DFT results

Q: What does DFT-r2SCAN give for Zr₂Cu₃Si (R3̄m) (keeping the Zr₂Rh₃Si lattice)?
A: The resistivity times mean free path, ρλ (mean over directions) is 14.87 10⁻¹⁶ Ω m², the resistivity times mean free path, ρλ (in the basal plane) is 16.75 10⁻¹⁶ Ω m² and the resistivity times mean free path, ρλ (along c) is 12.14 10⁻¹⁶ Ω m².

Q: What does DFT-PBEsol give for CdZrNi2 (P4/mmm)?
A: The resistivity times mean free path, ρλ (mean over directions) is 9.928 10⁻¹⁶ Ω m², the resistivity times mean free path, ρλ (in the basal plane) is 10.60 10⁻¹⁶ Ω m², the resistivity times mean free path, ρλ (along c) is 8.810 10⁻¹⁶ Ω m², the Poisson's ratio (Hill average) is 0.338, the longitudinal speed of sound in a polycrystal is 4.660 km/s and the transverse speed of sound in a polycrystal is 2.303 km/s.